DFT results

Task: estimate the LAK result for L12 Pd3Ti (Pm-3m, no. 221) ([111] axis strained by +3%, remaining dimensions unchanged).
Answer: E(ε) − E(0) 11.76 meV atom⁻¹ and uniaxial tensile stress (negative in compression) 7.696 GPa